Calculated properties

1. unsupported (011) nanosheet comprising 8 cationic layers of orthorhombic Pca21-ZrO2, polarization along c, 1 F⁻ adsorbed on the positive surface and 1 H⁺ on the negative surface per 38 Å² cell: LDA on r2SCAN+rVV10 geometries (remark: not checked against measurements) surface energy (mean of both faces, relative to the crystal and free HF at 0 K) 1.1 J/m2, energy relative to the bulk monoclinic (P21/c) phase and free HF at 0 K 363.4 meV per cation, energy of the crystal that it was cut from relative to the bulk monoclinic (P21/c) phase 40.1 meV per cation
2. a free-standing (100) film of 6 cation layers cut from monoclinic (P21/c) HfO2, 2×1 cell, bare: HSE06 on r2SCAN+rVV10 geometries (remark: not checked against measurements) surface energy (mean of both faces) 1.8 J/m2, energy relative to the bulk monoclinic (P21/c) phase 515.5 meV per cation, magnitude of the difference between its faces' vacuum levels 0.00 eV